compound, space group, system, theory, remark, result
magnesium germanium nitride, R-3m, "(11-20) face, 5.9 Å slab", DFT-PBE, doubtful: it includes the strain energy of another functional's geometry, surface energy 1.7 J/m²
Mg2Hg2TeSe3, R3m, "Se-site I (I_Se) (site 2 of 3), 1 out of 12", PBE+D3, doubtful: it includes the strain energy of another functional's geometry, substitution energy 0.2 eV